Simulation summary

Crystal  Symmetry  Theory  Result
Ra3Re2O9  R-3m  DFT-r2SCAN  electronic DOS at the Fermi energy 0.22 per eV per atom
DyRu₂Zn₂₀  Fd3̄m, cubic  DFT-r2SCAN  nearest-neighbour Ru–Zn distance 2.49 angstrom; nearest-neighbour Zn–Zn distance 2.61 angstrom; nearest-neighbour Dy–Zn distance 3.04 angstrom